Compound & Space group & Theory & Remark & Result \\
\hline
SnSe(010) [Cmcm] on a PbZrO$_3$(001) substrate & - & r²SCAN+rVV10 with HSE06 band edges & - & valence-band offset (SnSe minus PbZrO$_3$) 2.05 eV; conduction-band offset (SnSe minus PbZrO$_3$) -0.995 eV \\
ZrOS(110)/GaAs(110) stack & - & r²SCAN+rVV10 & - & work of separation 1.22 J m⁻²; shortest interfacial contact distance 2.42 angstrom; dipole potential step across the interface -0.164 eV \\
Ta3Ca on amorphous Al2O3 & - & DFT (r2SCAN) & a learned potential made the glass & work function of the separated electrode 2.70 eV; unrelaxed work of separation 2.22 J m⁻² \\
Fm-3m TiN(100) on R-3m RbHoSe2(0001) & - & r²SCAN+rVV10 with HSE06 band edges & this method failed a lab check: a barrier's change between two metals on one substrate; 4f levels left out & electron Schottky barrier 2.46 eV; hole Schottky barrier 0.102 eV \\
PtTeS/MoO$_3$ heterobilayer & - & HSE06 with r²SCAN's spin-orbit shift & unreliable, as it has next to no gap & calculated energy gap of MoO$_3$ 3.04 eV; calculated energy gap of PtTeS 1.23 eV \\
tetragonal MgZn$_3$Te$_4$ & I-42m & DFT (r2SCAN) & the crystal is unstable & exothermicity of the reaction with Mg(s) 1.02 eV per Mg atom \\
RhTe(10-10)/ScAl$_3$N$_4$(010) [wurtzite (11-20)] stack & - & r²SCAN+rVV10 & - & shortest interfacial contact distance 2.13 angstrom; dipole potential step across the interface 1.13 eV \\
Cu(100)/SnO(001) contact & - & r²SCAN+rVV10 with HSE06 band edges & this method failed a lab check: a barrier's change between two metals on one substrate & electron Schottky barrier -0.181 eV; hole Schottky barrier 0.423 eV \\
AgBr(100)/NaBr(100) stack & - & r²SCAN+rVV10 & - & work of separation 0.603 J m⁻²; shortest interfacial contact distance 2.87 angstrom; dipole potential step across the interface 0.882 eV \\
YB$_{12}$(111)/Cu(111) stack, coincidence cell 3 & - & r²SCAN+rVV10 & - & work of separation 4.09 J m⁻²; shortest interfacial contact distance 2.05 angstrom; work function difference (YB$_{12}$ minus Cu) 1.10 eV \\
CoAl(110)/Ta$_3$B$_2$(100) stack, coincidence cell 2 & - & r²SCAN+rVV10 & - & work of separation 4.26 J m⁻²; shortest interfacial contact distance 1.90 angstrom; work function difference (CoAl minus Ta$_3$B$_2$) 0.337 eV \\
cubic PbTiO$_3$(110)/InGaO$_3$(11-20) stack & - & r²SCAN+rVV10 & - & work of separation 1.36 J m⁻²; shortest interfacial contact distance 1.94 angstrom; dipole potential step across the interface 0.0323 eV \\